monoclinic zirconium oxide [P2$_1$/c], defect pair of a C substitutional on O and a N substitutional on O, in its lowest form at each charge | r2SCAN meta-GGA (remark: the supercell may bias an open shell's anisotropy; not checked against measurements) | slope of the formation energy with tensile biaxial strain in the (001) plane (charge +2, Fermi level at the valence band top) -37 meV/% | slope of the formation energy with tensile strain under uniaxial stress along [100] (charge +2, Fermi level at the valence band top) 9 meV/%
hexagonal lanthanum(III) oxide, Ti substitutional on La, in its lowest form at each charge | HSE06 hybrid DFT (remark: the supercell may bias an open shell's anisotropy; not checked against measurements) | slope of the formation energy with tensile biaxial strain in the (001) plane (charge +2, Fermi level at the valence band top) 143 meV/% | slope of the formation energy with tensile strain under uniaxial stress along [100] (charge +2, Fermi level at the valence band top, minimum over orientations) -7 meV/% | slope of the formation energy with tensile strain under uniaxial stress along [100] (charge +2, Fermi level at the valence band top, maximum over orientations) 40 meV/%